First-principles data

MnSnO3(OH) (space group Pc) was studied in r2SCAN+rVV10 (remark: the magnetic order is undecided), where its net magnetic moment equals 0.57 μB per atom.
Within HSE, CaPb2F6 (space group P-3m1) is found to have a net magnetic moment of 0.00 μB per atom.
Within vdW-DF3-opt2, monoclinic As₂SSe₂ (space group Cm) is found to have a net magnetic moment of 0.00 μB per atom.
Within r²SCAN, monoclinic F₇KPdRu (space group C2/c) is found to have a net magnetic moment of 0.00 μB per atom.